transition-state theory on optB88-vdW//r2SCAN+rVV10 (no better than guessing on published processes) gives the initial uptake of methoxo(methyl)bis(methylcyclopentadienyl)hafnium after the inhibitor 3-hexyne (100 Pa; a full layer wherever it stays) on clean Cu(111) vs. amorphous SiO₂ with 4.1 OH/nm² (precursor at 10 Pa) (remark: r2SCAN+rVV10 missed its lab check on sticking probabilities; first steps on ideal surfaces, not a film's selectivity; one patch of a glass that a learned potential made; the limits are for a further step that takes 1 s or no time; the reference surface relaxed to a lower form; the slab has a lower form; this approach missed its lab check on selectivity; uptake on Cu(111) is rough) a lower bound on log10(r_uptake on Cu(111) / r_uptake on SiO₂) at 150 °C of -10.3, a lower bound on log10(r_uptake on Cu(111) / r_uptake on SiO₂) at 250 °C of -9.7, a lower bound on log10(r_uptake on Cu(111) / r_uptake on SiO₂) at 350 °C of -9.2, an upper bound for the uptake rate on Cu(111) relative to that on SiO₂, as log10, at 150 °C of -2.1, an upper bound for the uptake rate on Cu(111) relative to that on SiO₂, as log10, at 250 °C of -3.1 and an upper bound for the uptake rate on Cu(111) relative to that on SiO₂, as log10, at 350 °C of -3.6.